DFT results

## zircon-type HfSiO4, gap: HSE06, wavelength: 266, thickness: 500
r2SCAN with independent particles and HSE06's gap results
spread of the onset of absorption between polarisations: 0.00 eV
absorption coefficient at 266 nm: 0.00 per μm
limiting solar efficiency of a film 500 nm thick: 0.0 %
electronic permittivity by independent particles: 3.46
Abbe number: 62.3
experiment: HfSiO4 (phase not stated): electronic permittivity = 3.8

## crednerite CuMnO2, gap: own, wavelength: 589, thickness: 500
r2SCAN+U+rVV10 with independent particles and r2SCAN+U+rVV10's gap results
spread of the onset of absorption between polarisations: 0.17 eV
absorption coefficient at 589 nm: 11.74 per μm
limiting solar efficiency of a film 500 nm thick: 25.2 %
electronic permittivity by independent particles: 6.95

## La3Al5O12 garnet, gap: HSE06, wavelength: 589, thickness: 500
r2SCAN with independent particles and HSE06's gap results
spread of the onset of absorption between polarisations: 0.00 eV
absorption coefficient at 589 nm: 0.00 per μm
limiting solar efficiency of a film 500 nm thick: 0.0 %
electronic permittivity by independent particles: 3.38
Abbe number: 57.4

## AgRhS2 (P2_1/m), gap: HSE06, wavelength: 589, thickness: 500
r2SCAN with independent particles and HSE06's gap results
spread of the onset of absorption between polarisations: 0.02 eV
absorption coefficient at 589 nm: 9.28 per μm
limiting solar efficiency of a film 500 nm thick: 19.0 %
electronic permittivity by independent particles: 10.51